Simulation summary

Within r2SCAN, neutral $\mathrm{Sn_{Mg}}$ (10-fold site) in trigonal Sr$_{2}$Mg$_{6}$Sn$_{3}$ (P31m, #157) (33-atom supercell, elemental reference states) is found to have an energy of formation of -0.40 eV. Within r2SCAN, a thin film exposing the (100) face of EuTiO$_{3}$Cl (about 9 Å thick, with sulfur in place of the outermost oxygen) is found to have a maximum spin magnetic moment on a single atom of 6.216 Bohr magnetons. Within r2SCAN, the tetragonal YCo$_{2}$Si$_{2}$(100) surface (I4/mmm, #139) (3.8-Å-thick slab) is found to have an electron work function of 4.22 eV. The (100) surface of Mg2Cd3Te5 (I-4m2) (9.2 Å film) was studied in PBEsol, where its conduction band minimum below the vacuum level equals 3.74 eV.